DFT results

amorphous InGaZnO₄, O atom (neighbours Zn at 2.09 Å (which has 5 O), In at 2.14 Å (5 O), In at 2.15 Å (4 O), In at 2.15 Å (5 O); 2.48 Å from the defect) at an O vacancy holding two H (charge 0; as two H on metals; the missing O was bonded to 3 In and 1 Zn; nearest metals Zn at 1.9 Å, In at 2.2 Å, In at 2.2 Å, In at 2.3 Å and Zn at 3.0 Å) by r2SCAN meta-GGA (remark: such values missed their lab check; a learned potential made the glass) -> ¹⁷O quadrupolar coupling constant C_Q 1.64 MHz, quadrupolar asymmetry parameter η_Q 0.62